Within DFT-r2SCAN, trigonal Lu₂S (P-3m1, trigonal) (remark: the magnetic order is undecided) is found to have a maximum local moment m_max of 0.09 μB, a μ_0M_s of 0.11 T, an abs(P(E_F)) of 26 % and an energy advantage of parallel spin alignment over the best alternative arrangement of 2.1 meV per magnetic atom.